{"compound": "(221)-oriented IrCa surface", "space_group": "No. 221", "method": "PBE", "surface energy [J/m2]": 0.32}
{"compound": "TaO(AsO4)", "space_group": "Pnma", "system": "(100) surface", "method": "r²SCAN", "remark": "may be polar", "surface energy [J/m2]": 1.60}